## MgCd4S2Te3(11-20) surface (R3m), 8.8-Å-thick slab
DFT (PBEsol) results
surface energy: 0.26 J/m²

## Ba4Bi2S(010) surface (C2/m), 9.6-Å-thick slab
WC results
remark: doubtful: it includes the strain energy of another functional's geometry
surface energy: 0.67 J/m²

## Sr5AgZn4(101) surface (P4/mmm), 3.7-Å-thick slab
r2SCAN meta-GGA results
surface energy: 0.71 J/m²

## MgPdF4(010) surface (Cmmm), 10.0-Å-thick slab
r2SCAN meta-GGA results
surface energy: 0.32 J/m²

## ZrCoSi(001) surface (Pnma), 7.0-Å-thick slab
PET-OMat-S (machine-learned potential) results
surface energy: 2.25 J/m²

## FeCoSi(010) surface (Pnma), 5.6-Å-thick slab
DFT (PBEsol) results
surface energy: 2.47 J/m²

## Sr2In3Bi2 (C2/m), (110) surface, 14.2 Å film
r2SCAN meta-GGA results
remark: doubtful: this method may have relaxed the cell to another structure than the given one
surface energy: 0.34 J/m²

## HfTiNiSi2 (I-4m2), (100) surface, 7.6 Å film
r2SCAN meta-GGA results
surface energy: 1.75 J/m²

## TiZn6(0001) surface (R-3m), 6.9-Å-thick slab
SevenNet-0 (machine-learned potential) results
surface energy: 0.75 J/m²

## Pd3Cu (P63/mmc), (10-10) surface, 9.3 Å film
DFT (PBEsol) results
surface energy: 1.69 J/m²

## Sc2PdSi2(100) surface (P4/mbm), 6.3-Å-thick slab
DFT (PBEsol) results
surface energy: 1.84 J/m²

## MoCo3(100) surface (Pmmn), 6.0-Å-thick slab
optPBE-vdW results
remark: doubtful: it includes the strain energy of another functional's geometry
surface energy: 2.65 J/m²

## Y2ZnSn(010) surface (P2_1/m), 8.4-Å-thick slab
DFT (PBEsol) results
surface energy: 1.20 J/m²

## K2OsBr6(001) surface (C2/m), 5.9-Å-thick slab
DFT (PBEsol) results
surface energy: 0.07 J/m²

## V4Cr2Mn3(11-20) surface (P-3m1), 8.0-Å-thick slab
HSEsol results
remark: doubtful: it includes the strain energy of another functional's geometry
surface energy: 3.81 J/m²

## Ru2Ir3Co2(100) surface (C2/m), 8.7-Å-thick slab
r2SCAN meta-GGA results
surface energy: 2.53 J/m²

## ScZrIrAg(110) surface (F-43m), 7.0-Å-thick slab
optB88-vdW results
remark: doubtful: it includes the strain energy of another functional's geometry
surface energy: 1.43 J/m²

## YTaN2 (R-3m), (10-10) surface, 5.6 Å film
r2SCAN+SOC results
remark: doubtful: it includes the strain energy of another functional's geometry
surface energy: 2.11 J/m²

## ZrNb3Al2C2(11-20) surface (P3m1), 4.7-Å-thick slab
r2SCAN meta-GGA results
surface energy: 2.46 J/m²

## Pd3Au2AgSn6(100) surface (C2/m), 19.8-Å-thick slab
HISS results
remark: doubtful: it includes the strain energy of another functional's geometry
surface energy: 0.98 J/m²

## TaW2Mo(010) surface (Immm), 4.5-Å-thick slab
DFT (PBEsol) results
surface energy: 3.27 J/m²

## PbRu2O6 (P-31m), (11-20) surface, 10.5 Å film
DFT (PBEsol) results
surface energy: 0.82 J/m²

## La6RuTe5(010) surface (C2/m), 13.4-Å-thick slab
DFT (PBEsol) results
surface energy: 0.62 J/m²

## PtGaAl4(110) surface (I4_1/amd), 8.4-Å-thick slab
PET-OMat-S (machine-learned potential) results
surface energy: 1.10 J/m²